compound  system  theory  minimum Mo–O bond length [Å]  Mo-O bond length (max) [Å]  length of the shortest molybdenum–molybdenum bond [Å]  upper end of the Mo–Mo bond-length range [Å]  molybdenum–oxygen bond distance to the adsorbate [Å]
Mo(110), with half a layer of O in threefold hollows (2×1)  surface Mo atom (bonded to 2 O and 10 Mo, and to O of the adsorbate; 1.1 Å below the adsorbate-free surface's top heavy atom) beside intact adsorbed acetone, coverage 0.89 per nm²  r²SCAN+rVV10  2.05  2.09  2.62  3.18  2.26